[optB88-vdW//rev-vdW-DF2] the reaction Ru(EtCp)(dmpd)* → Ru(cyclo[C(CH2CH3)CCHCHCH])(dmpd)* + H* on Ru(10-15) precovered with 5.9 CO per nm², 1.69 nm² cell, dmpd: 2,4-dimethylpentadienyl (remark: the same calculation in rev-vdW-DF2 missed its lab check on clean surfaces' barriers; the barrier may be too high, as the path starts above the reactants' lowest state): activation barrier relative to the adsorbed reactant = 1.72 eV
[RPBE//rev-vdW-DF2] HCOOH* decomposition into HCO* and OH* on the Rh(111) surface carrying 1.9 acac groups per nm², 1.57 nm² cell, acac: acetylacetonate: activation barrier relative to the adsorbed reactant = 0.67 eV, reverse barrier height, Eb,rev, from products at infinite separation on the surface = 0.32 eV
[rev-vdW-DF2] decomposition of surface-bound (CH3)2NNH2 to surface-bound CH3N(CH2)NH2 and H on Mo(110) with 10.7 coadsorbed O atoms per nm², surface cell area 1.12 nm² (remark: this method missed its lab check on clean surfaces' barriers; the layer rearranges into a higher form than its reference, and a lower one may exist; the layer has a lower arrangement that the search missed; the barrier may be too high, as the path starts above the reactants' lowest state): activation barrier relative to the adsorbed reactant = 1.59 eV
[RPBE//rev-vdW-DF2] reaction Ir(cod)(Cp)* → Ir(cyclo[CCH2CH2CHCHCH2CH2CH])(Cp)* + H* on Ir(111) precovered with 5.6 CO per nm², 1.61 nm² cell, cod: 1,5-cyclooctadiene (remark: the reactant is unbound in this method, so this means little): activation barrier relative to the adsorbed reactant = 1.55 eV
[optB88-vdW//rev-vdW-DF2] the reaction CH3CHO* → CH3CO* + H* on Al/Ru-terminated RuAl(110) (remark: the same calculation in rev-vdW-DF2 missed its lab check): activation barrier relative to the adsorbed reactant = 0.01 eV, transition-state energy referenced to the vapor-phase reactant = -1.46 eV